Simulation summary

We ran HSE06 on hexagonal Sc3BiP2 in P63/mmc and found that its bandgap calculated with spin–orbit coupling (SOC) is 0.00 eV.

We ran r²SCAN on tetragonal CaAu2Ga2 in I4/mmm and found that its bandgap calculated with spin–orbit coupling (SOC) is 0.00 eV.